First-principles data

WC gives triclinic MgBeCu₂F₈ [P1̄] (remark: doubtful: it includes the strain energy of another functional's geometry) an energy of mixing from MgCuF4 and BeCuF4 in the P21/c structure of 8.938 meV/atom.